DFT results

r2SCAN+rVV10 shifted to the HSE06 gap predicts that trigonal CsSSeY in P3̄m1 has an index of refraction at 589 nm for light polarized perpendicular to the c-axis of 2.36 and a refractive index at 589 nm for light polarized along c of 2.29.
r2SCAN+rVV10 shifted to the HSE06 gap gives monoclinic BaFrS₄Ta in P2₁/m a principal refractive index at 589 nm (axis inclined 32° to c) of 2.20, a refractive index along the b axis at 589 nm of 2.24 and a principal refractive index at 589 nm (12° from a) of 2.28.
r2SCAN+rVV10 shifted to the HSE06 gap gives tetragonal Rb₂SnTe₄Zn in I4̄2m an index of refraction at 589 nm for light polarized perpendicular to the c-axis of 2.93 and a refractive index at 589 nm for light polarized along c of 3.40.
r2SCAN+rVV10 shifted to the HSE06 gap gives monoclinic Br₆Li₃Lu in C2 a refractive index at 589 nm normal to the ab plane of 1.88, a refractive index at 589 nm for light polarized along a of 1.89 and a refractive index along the b axis at 589 nm of 1.89.
r2SCAN+rVV10 shifted to the HSE06 gap gives monoclinic AsP₂Sb in Cm a principal refractive index at 589 nm (4° from a) of 4.28, a n (λ = 589 nm, E nearly ⊥ ab) of 4.91 and a refractive index along the b axis at 589 nm of 5.15.
r2SCAN shifted to the HSE06 gap predicts that monoclinic Na₂Se₄TiU in P2/m has a refractive index along the b axis at 589 nm of 2.46, a principal refractive index at 589 nm (15° from a) of 2.04 and a principal refractive index at 589 nm (axis inclined 33° to c) of 2.47.
r2SCAN+U+rVV10 shifted to the HSE06 gap predicts that triclinic BaBr₈Fe₂K in P1 has a principal refractive index at 589 nm (37° from a) of 1.93, a refractive index at 589 nm in a direction 51° from the b axis of 1.97 and a principal refractive index at 589 nm (axis inclined 21° to c) of 2.02.
r2SCAN+U shifted to the HSE06 gap predicts that monoclinic Cl₂Cr₃F₆K₂ in P2₁/c has a principal refractive index at 589 nm (axis inclined 10° to c) of 1.55, a refractive index along the b axis at 589 nm of 1.58 and a refractive index at 589 nm nearly normal to the bc plane of 1.62.